First-principles data

Q: What does hybrid DFT (HSE06) give for the (110) surface of RhO2 (Pa-3) (6.8 Å film)?
A: The average DOS within approximately ±0.2 eV of the Fermi level is 0.438 states/eV per atom.

Q: What does DFT (LDA) give for the (112̄0) facet of Au₆MgBa₂Si (R3̄m, No. 166) (10.1 Å thin film)?
A: The electron work function is 4.0 eV.

Task: estimate the HSE12s result for AlV₅ (Cmmm, No. 65).
Answer: computed band gap 0.0 eV

Task: estimate the r²SCAN+D3(BJ) result for a substitutional N impurity at the O site (site 1 of 4) in ordered Hf₀.₅Ti₀.₅WO₄ (Imm2, No. 44) (12.5% N doping).
Answer: average DOS within approximately ±0.4 eV of the Fermi level 0.530 states/eV per atom

Task: estimate the DFT (r2SCAN) result for Pt substituting for V in A15 V3Pd (Pm-3n) (1 in 24).
Answer: substitutional energy -1.0 eV

Q: What does DFT (PBEsol) give for the (100) facet of AmOCl (P4/nmm, No. 129) (3.9 Å thin film) (remark: doubtful)?
A: The average DOS within approximately ±0.2 eV of the Fermi level is 1.096 states/eV per atom and the spin polarization P close to the Fermi level is 100 %.

Q: What does hybrid DFT (HSE06) give for RbTl2ClBr2 (Cm)?
A: The average distance from Tl to its 6 nearest neighbors is 3.352 Å and the average distance from Rb to its 6 nearest neighbors is 3.405 Å.

Q: What does hybrid DFT (HSE06) give for LiBa2Fe2N3 (C2/c)?
A: The maximum atom-resolved spin moment is 2.760 μB.

Task: estimate the PBEsol+D3(BJ) result for AgSbO₂ (P2₁/m, No. 11) (remark: doubtful: it includes the strain energy of another functional's geometry).
Answer: E_f -0.8 eV/atom

Q: What does vdW-DF3-opt1 give for Al₆WTa (Cmmm, No. 65) (remark: doubtful: it includes the strain energy of another functional's geometry)?
A: The enthalpy of mixing ΔH_mix from the I4/mmm end members TaAl₃ and WAl₃ is -2.560 meV per atom.

Q: What does DFT (PBEsol) give for a neutral N-on-As antisite in B3NPAs (Cm) (24-atom cell, from the pure elements) (remark: doubtful: this method may have relaxed the cell to another structure than the given one)?
A: The defect formation energy is -0.7 eV.

Task: estimate the r²SCAN+D3(BJ) result for ordered PtTe₀.₁₂₅Se₀.₈₇₅ (R3m, No. 160).
Answer: E_f -0.3 eV/atom

Q: What does v2-sregTM give for a neutral Nb antisite on the vanadium site in V₂Nb (Fd3̄m, No. 227) (24 atoms per supercell)?
A: The average DOS within approximately ±0.4 eV of the Fermi level is 1.208 states/eV per atom.

Q: What does hybrid DFT (HSE06) give for the (010) surface of In2AlF6 (C2/m) (7.2 Å film) (remark: doubtful)?
A: The electron work function is 5.6 eV.

Q: What does r²SCAN+D3(BJ) give for Zr₂S (P3̄m1, No. 164)?
A: The average DOS within approximately ±0.4 eV of the Fermi level is 0.430 states/eV per atom.

Task: estimate the AM05 result for a neutral Sr interstitial in Zn₄Pt₂Sr (P4₂/mnm, No. 136) (28-atom cell, chemical potentials of the pure elements) (remark: doubtful: it includes the strain energy of another functional's geometry).
Answer: defect formation energy 3.2 eV